Within r2SCAN meta-GGA, orthorhombic YRh5Sn2 (Immm, No. 71) is found to have a calculated band gap of 0.00 eV. Within r2SCAN+rVV10, La6P2SBr3 (C2/m) is found to have a nearest neighbours (La–P) of 2.87 Å, a nearest neighbours (La–S) of 2.87 Å and a nearest neighbours (La–Br) of 3.21 Å.